With DFT-r2SCAN, we obtain for the (O_As + Si_Ga) complex in gallium arsenide (charge 0, Cs symmetry, local vibrational mode: the 4th highest of 4) a vibration angle of the defect's Si atom from a ⟨111⟩ direction of 6 degrees.
With DFT-r2SCAN, we obtain for Mg on In's site next to P on In's site in zinc-blende InP [F-43m] (charge -1, C1 symmetry, local vibrational mode: the 12th highest of 14 found about its light atoms, in a phonon gap) (remark: further local modes may be missing) a vibration angle of the defect's Mg atom from a ⟨111⟩ direction of 17 degrees.